Crystal	Symmetry	Functional	CIELAB lightness L*	CIELAB a* (+ red, − green)	b*	Chroma C*
Hf3In3Al2	P-62m	r2SCAN	77	0.00	-1	1
ScPt3Al2	P63/mmc	r2SCAN	71	6	0.00	6